formula	symmetry	case	theory	remark	result
SiC	P6₃mc	Cu interstitial at a 1SSF(4,2) on (0001), polytype 6H, Zhdanov numbers along the outward normal of the Si face, net charge +1	PBEsol on r²SCAN geometries	not checked against measurements	E_seg to the most favorable site near the polar fault's center, referenced to the side where the guest is lower in energy (negative = binding) -0.004 eV
InN	P6₃mc	B_In at the (0001) I2 stacking fault, q = 0	PBEsol on r²SCAN geometries	not checked against measurements; a lower structure may be missing	segregation energy at the site closest to the fault plane (negative = bound) -0.136 eV; E_seg at the near-fault site favoured by r2SCAN but not by this method, negative for binding -0.011 eV
Si-terminated C49-TiSi₂(021) with one Ti atom 1.3 Å below the surface replaced by S	-	setting a < c < b, S not retained on the lattice site	r²SCAN+rVV10 on rescaled rev-vdW-DF2 geometries	the same calculation in rev-vdW-DF2 missed its lab check on pure metals; the real surface would probably be partly covered by its own adatoms; metastable, as the impurity lies lower away from the site; reference state: metastable, as a structure with a displaced host atom lies lower	energy change on moving the impurity to this site from an equivalent site 4.5 Å below the surface -1.93 eV
GaP	F4̄3m	interstitial Li atom at an intrinsic stacking fault (ISF) on (111), q = +1	PBEsol on rescaled r²SCAN geometries (VASP)	not checked against measurements; uncertain by about 0.005 eV from the potential step across the fault	minimum segregation energy over sites in the planar fault, for the side of the polar fault on which the defect has the lower energy, negative if bound to the fault -0.027 eV; segregation energy (on the site near the fault that is lowest in r2SCAN, but not in this method, negative if bound, from the side of the polar fault on which the guest's energy is lower) -0.011 eV
substitutional Co impurity at a lattice site 2.3 Å beneath the (101̄1) surface of Ru	-	-	RPBE on rescaled rev-vdW-DF2 geometries	the same calculation in rev-vdW-DF2 missed its lab check on pure metals; its moment differs between functionals, so its structure may too; a lower magnetic state may have been missed; reference state: a lower magnetic state may have been missed	energy change on moving the impurity to this site from an equivalent site 4.4 Å below the surface 0.07 eV
one niobium atom incorporated on the cobalt sublattice of CoSi₂ at 1.9 Å below the Co/Si-terminated (110) face	-	structural relaxation displaces niobium from the site	r²SCAN+rVV10 on rescaled rev-vdW-DF2 geometries	the same calculation in rev-vdW-DF2 missed its lab check on pure metals; reference state: metastable, as the impurity lies lower away from the site	energy change on moving the impurity to this site from an equivalent site 3.8 Å below the surface -0.93 eV